Compound	Space group	Method	Formation energy [eV/atom]
Cs2CaCdSb2	P-4m2	r2SCAN meta-GGA	-0.81